Computed values

With PET-OMat-S (machine-learned potential), we obtain for SnSeTe [C2/m, No. 12] (lattice fixed to that of PtSeTe) a lowest zone-center optical phonon frequency (negative if imaginary) of 36.78 cm-1.